Calculated properties

Formula & Symmetry & System & lab value & Method & Theoretical band-gap energy [eV] \\
\hline
ZrSc5C3 & Cm & - & - & DFT (PBEsol) & 0.0 \\
tetragonal TaNiCuSi2 & I-4m2, no. 119 & - & - & HSE06 hybrid DFT & 0.0 \\
ZnIn2Se4 & P-42m & - & ZnIn2Se4 (defect chalcopyrite, I-4): band gap = 1.82 eV (298 K) & evGW0@PBEsol & 1.8 \\
rhombohedral aluminium carbide & - & biaxially strained by -3% in the (10-10) plane, cell otherwise fixed & unstrained Al4C3 (R-3m): band gap = 3.0 eV (approximate value) & HSE06 hybrid DFT & 1.9 \\
tetragonal AlZr & P4/nmm, no. 129 & - & AlZr (Cmcm): band gap = 0 eV (metallic, no gap) & DFT (PBEsol) & 0.0 \\
monoclinic La4S2TeSeH4 & C2/m, no. 12 & biaxially strained by +2.4% in the (001) plane, cell otherwise fixed & - & r2SCAN meta-GGA & 2.4 \\
La3P2Te & Immm & - & - & HSE06 hybrid DFT & 0.0 \\
trigonal MgZn5S6 & P3m1, no. 156 & - & - & DD-PBE0+SOC & 3.7 \\
orthorhombic YSc2InN4 & Pmm2, no. 25 & biaxial ε∥ = +1%, (010) plane & - & revTPSS & 0.7 \\
CdI2-type VI2 & P-3m1 & - & - & BEEF-vdW & 1.2 \\
cubic TaPtAl & F-43m, no. 216 & -1.2% uniaxial deformation along [110] & - & DFT-LDA & 0.3 \\
Hf3VSi4 & Pmmm & on the lattice of Ti3VSi4 & - & HSE06 hybrid DFT & 0.0 \\